DFT results

crystal & symmetry & case & theory & remark & result \\
\hline
PtAgCuAl & Pmmm & - & GGA-PBEsol & - & electronic DOS in a window of about ±0.2 eV centered on the Fermi energy 0.382 states/eV per atom; mean magnitude of the group velocity on the Fermi surface 6.925 10⁵ m/s \\
AuZr2 & I4/mmm & - & GGA-PBE & - & electronic DOS in a window of about ±0.2 eV centered on the Fermi energy 0.526 states/eV per atom; mean magnitude of the group velocity on the Fermi surface 4.205 10⁵ m/s \\
Sr2TiNbO6 & P4/mmm & +3% biaxial strain in the (001) plane & DFT-LDA & - & electronic DOS in a window of about ±0.2 eV centered on the Fermi energy 0.226 states/eV per atom \\
Cl$_{6}$KNaW & F$\bar{4}$3m & - & revPBE & - & electronic DOS in a window of about ±0.2 eV centered on the Fermi energy 1.045 states/eV per atom \\
ZrN & P63/mmc & - & AM05 & - & electronic DOS in a window of about ±0.2 eV centered on the Fermi energy 0.372 states/eV per atom \\
H$_{2}$Zr & I4/mmm & at the lattice parameters of TiH$_{2}$ & GGA-PBEsol & - & electronic DOS in a window of about ±0.2 eV centered on the Fermi energy 0.236 states/eV per atom \\
β-Sn & - & - & GGA-PBEsol & - & electronic DOS in a window of about ±0.2 eV centered on the Fermi energy 0.471 states/eV per atom; mean magnitude of the group velocity on the Fermi surface 12.85 10⁵ m/s \\
CN$_{2}$Nb$_{3}$Ru & I4mm & external pressure of 6 GPa & GGA-PBE & - & electronic DOS in a window of about ±0.2 eV centered on the Fermi energy 0.572 states/eV per atom \\
Ta3Al & Pm-3n & - & GGA-PBE & - & electronic DOS in a window of about ±0.2 eV centered on the Fermi energy 1.408 states/eV per atom \\
Ag$_{2}$CuSn & P2$_{1}$/m & biaxially strained by -0.75% in the (010) plane & SCAN & - & electronic DOS in a window of about ±0.2 eV centered on the Fermi energy 0.243 states/eV per atom \\
InP$_{3}$ & R$\bar{3}$m & external pressure of 2 GPa & AM05 & - & electronic DOS in a window of about ±0.2 eV centered on the Fermi energy 0.135 states/eV per atom \\
N$_{2}$TiZr & P4/mmm & - & GGA-PBEsol & - & electronic DOS in a window of about ±0.2 eV centered on the Fermi energy 0.428 states/eV per atom; mean magnitude of the group velocity on the Fermi surface 7.119 10⁵ m/s \\
Ca$_{2}$Cl$_{5}$Hf$_{2}$Si & Immm & at the lattice parameters of Sr$_{2}$Hf$_{2}$SiCl$_{5}$ & GGA-PBE & doubtful & electronic DOS in a window of about ±0.2 eV centered on the Fermi energy 0.264 states/eV per atom \\
La3Sc & Imm2 & +2.4% uniaxial strain along [010] & BLYP & doubtful: the average over energy may be far from the value at the Fermi level itself, and can even change the other way & electronic DOS in a window of about ±0.2 eV centered on the Fermi energy 1.889 states/eV per atom \\
GeSn & P3m1 & uniaxial [0001] strain of -1.2% & PBE+rVV10L & - & electronic DOS in a window of about ±0.2 eV centered on the Fermi energy 0.110 states/eV per atom \\
NiAs-type MoN & - & - & SCAN & - & electronic DOS in a window of about ±0.2 eV centered on the Fermi energy 0.442 states/eV per atom; mean magnitude of the group velocity on the Fermi surface 7.447 10⁵ m/s \\